| Compound | Symmetry | Case | Functional | Remark | Result |
|---|---|---|---|---|---|
| hydroxylated monoclinic HfO2(-111), with 2.3 terminal OH and 2.3 bridging OH per nm² | - | surface Hf atom (bonded to 6 O, and to S of the adsorbate; 1.6 Å below the adsorbate-free surface's top heavy atom) beside intact adsorbed COS, coverage 0.76 per nm² | r2SCAN ΔSCF on r2SCAN+rVV10 geometries | its lab check passed, but had no case like this; at best metastable, as a reacted form is lower; less sure for a transition metal in a compound | core-level Hf 4f7/2 binding-energy shift (relative to the substrate's own line) 0.16 eV; initial-state part of the Hf 4f7/2 shift (relative to the substrate's own line) 0.12 eV; final-state (screening) part of the Hf 4f7/2 shift (relative to the substrate's own line) 0.04 eV |
| RuO2 | #136 | nitrogen interstitial, kick-out geometry (lowest energy), N in the O site with the ejected O nearby, 1 O neighbours of N, host O moved off lattice positions, N source NH3, by-product H2 | r²SCAN | not checked against measurements; run without spin, though r2SCAN would give the crystal moments | solution energy (without zero-point energy) 4.94 eV; solution energy (with zero-point energy) 4.53 eV |
| amorphous gallium zinc oxide with an atomic Ga:Zn ratio of 1:5 | - | O atom (bonded to 1 Ga and 2 Zn; 3.06 Å from the defect) at an O vacancy with one H 2.4 Å away (charge -1; as H on metal; the missing O was bonded to 4 Zn; the metals nearest to the vacant site are Zn at 1.6 Å, Zn at 1.6 Å, Zn at 1.8 Å, Zn at 2.3 Å and Zn at 3.2 Å) | LAK on r2SCAN geometries | such values missed their lab check; a learned potential made the glass; the structure isn't a minimum in HSE06; it may ionize in a larger cell; metals trap two of the electrons, and in HSE06 such forms are almost never as stable as charge +1 | quadrupole coupling C_Q of ¹⁷O 4.30 MHz |
| V_O in a-In-Zn-O (In:Zn = 5:1) | - | over 21 sampled electron-trap-capable sites, E_C − E_F = 0 eV | HSE06 | a learned potential made the glass; not checked against measurements | share of sites whose stable charge is +2 95 %; share of sites whose stable charge is 0 5 % |
| Si(100)-(2×1) with one NH2 and one H coadsorbed on each dimer in a non-alternating arrangement along the row | - | N atom (bonded to 3 Si of the surface) of reacted NF3 (split into N (on Si) and 3 × F (on Si)), surface coverage 0.85 nm⁻² | HSE06 ΔSCF on r2SCAN+rVV10 geometries | other products may be lower | core-level N 1s binding energy (from the vacuum level of the adsorbate-free surface, calibrated to one measured line) 401.37 eV |
| reaction [Sn(C2O4)(H2O)2] + C2O4²⁻ ⇌ [Sn(C2O4)2]²⁻ + 2 H2O in aqueous solution | - | ligand, in any protonation state: oxalate | LC-ωPBE-D3(BJ)/SMD//B3LYP-D4 with no outer waters | the same calculation in ωB97M-V/SMD missed its lab check; the method's mean absolute error on like measurements is 10.4 log units | log10 of the binding constant at 25 °C 12.9 |
| H-saturated Si0.5Ge0.5(100)-(2×1) with one H per dimerized surface atom | - | band of the Si-H stretch of SiH bonded to Ge and two Si (mixed with the Si-H stretch of SiH bonded to two Ge and Si; Si-H stretch of SiH bonded to three Ge; one mode per cell), cell area 1.2 nm² | rev-vdW-DF2 | one random arrangement of the alloy | mean length of the stretching bonds 1.506 Å |
| splitting of surface-bound NH into adsorbed hydrogen and nitrogen atoms on Ir(100) | - | - | harmonic transition-state theory on RPBE//rev-vdW-DF2 | - | log10 of the forward rate constant in s⁻¹ (200 °C) 3.4; log10 of the forward rate constant in s⁻¹ (300 °C) 5.1; log10 of the forward rate constant in s⁻¹ (400 °C) 6.3; log10 of the backward rate constant in s⁻¹ (300 °C, per site at unit coverages) 5.8 |
| surface-fluorinated monoclinic ZrO2(-111) (F coverage: 18.0 atoms/nm²) | - | ligand transfer F* + SnCl4 → Cl* + SnFCl3, which hands Cl to a top Zr atom (originally bonded to 5 F and 3 O), 1.33 nm² surface cell | RPBE//r2SCAN+rVV10 | r2SCAN+rVV10 missed its lab check on barriers; a higher saddle may lie on the way; a more strongly bound state lies off this path; the ligand ends on another atom; the saddle may be that of another motion; the starting site has a lower form; the surface is metastable, as it has a lower form | overall barrier (largest rise from any state to a later one, desorption included) 1.93 eV |
| the gas-phase abstraction Si(OCH3)4 + NH2 → Si(OCH2)(OCH3)3 + NH3 | - | - | ωB97X-D3(BJ) | - | N-H distance (new bond in the second product) 1.01 Å; N-H Mayer bond order (new bond in the second product) 1.00; Hirshfeld charge on the N in the second product -0.33 e |
| bare Rh(111) | - | ordered monolayer of the alcohol C8H18O (R-OH → RO* + ½ H2, R = octyl), 4.6 molecules per nm², 2 per cell | rev-vdW-DF2 | this kind of calculation missed its lab check | monolayer thickness (from the uncoated surface's top atom to the molecules', not counting H) 9.8 Å |
| bond scission of adsorbed ZnI2 that gives ZnI* and I* on molybdenum (110) | - | - | optB88-vdW//rev-vdW-DF2 | the same calculation in rev-vdW-DF2 missed its lab check | energy of the transition state relative to the gas-phase reactant -3.65 eV |